DFT results

Formula, Space group, System, Functional, Remark, Result
Sc-Cu-Sn compound Sc₂Cu₂Sn, "Cmmm, orthorhombic", "(100) face, thickness t = 8.3 Å", DFT-r2SCAN, -, surface formation energy 1.66 J m-2
manganese platinum selenide MnPtSe₄, "C2/m, monoclinic", "Cr at the Mn position (Cr_{Mn}), 1 out of 6", vdW-DF2, "not the ground state; doubtful: the moment doesn't fit the electron count, so bands are partly filled on this k-mesh", total spin moment per cell 17.57 μB; maximum local spin moment 3.065 μB
Sc-Ir-Co compound Sc₂IrCo, "P4/mmm, tetragonal", "Y at the Sc position (Y_{Sc}), 1 out of 16", DFT-r2SCAN, -, "unit cell dimension a 4.540 angstrom; unit-cell parameter c 3.182 angstrom; doped-site bond distance d_avg, averaged over the 8 nearest neighbours 2.830 angstrom; lattice volume change on a per-atom basis 1.405 %"
zirconium sulfide Zr₂S₃, "R-3, rhombohedral", "(11-20) face, thickness t = 12.3 Å", vdW-DF3-opt2, -, vacuum work function 4.72 eV
Co-Pd-Ni compound Co₂Pd₂Ni, "I4mm, tetragonal", -, HSEsol, -, theoretical bandgap energy 0.00 eV
rubidium barium bromide RbBaBr₃, "Pmmn, orthorhombic", "Cs at the Rb position (Cs_{Rb}), 1 out of 6", DFT-r2SCAN, -, energy of substitution -0.15 eV
ordered CrSn₀.₅Si₁.₅, "C2, monoclinic", -, PET-OMat-S (machine-learned potential), doubtful: the cell and its end members may not have kept one structure, mixing energy relative to CrSi₂ and CrSn₂ in the Fddd structure 248.6 meV per atom
cesium cadmium phosphide CsCd₄P₃, "P4/mmm, tetragonal", "neutral P-site vacancy (V_{P}) (4-fold site), 32-site supercell", DFT-r2SCAN, doubtful, theoretical largest eigenvalue gap in the neighborhood of the Fermi level 0.318 eV
Pt-Ni-Cu-Al compound Pt₂Ni₂Cu₂Al₉, "P-3m1, trigonal", "Sn at the Al position (Sn_{Al}) (next to 6 Ni), 1 out of 27", DFT-r2SCAN, -, energy of substitution 1.13 eV
Ta5W4Mo, P4/mmm, -, EAM (force field), -, lowest Γ-point phonon frequency excluding acoustic modes (imaginary reported as negative) 50.23 cm-1
ordered In₀.₅Ga₀.₂₅Al₀.₂₅P, "Pm, monoclinic", "neutral Al-site vacancy (V_{Al}) (site 2 of 2), relative to the pure elements, supercell of 32 atoms", r²SCAN+D4, "doubtful: the cell, or its vacuum, may be too small for this result", defect formation energy 4.23 eV
LiLuTe2, R-3m, "(11-20) surface, 10.5 Å film", r²SCAN+SOC, doubtful: it includes the strain energy of another functional's geometry, surface formation energy 0.66 J m-2
Ge1 Pd3 Si2 Ti3, "Imm2, orthorhombic", -, DFT-PBEsol, -, absorption edge at α = 10 μm⁻¹ 1.533 eV; reflectance at 589 nm 63.97 %; real part of the complex refractive index at 589 nm 4.761; absorption index k at 589 nm 4.434; real part of the complex refractive index at 193 nm 1.141; absorption index k at 193 nm 2.646
Pt-Ni-Zn compound Pt₂NiZn, "I4/mmm, tetragonal", "(100) face, thickness t = 9.7 Å", DFT-HSE06, -, DOS within ~0.2 eV of EF 0.256 states/eV per atom; spin polarization near the Fermi level -11.59 %; maximum local spin moment 1.446 μB
titanium chromium carbide Ti₂Cr₂C₃, "R-3m, rhombohedral", -, DFT-PBEsol, -, lowest Γ-point phonon frequency excluding acoustic modes (imaginary reported as negative) 84.28 cm-1
MnCo4In3, C2/m, -, DFT-HSE06, -, theoretical bandgap energy 0.00 eV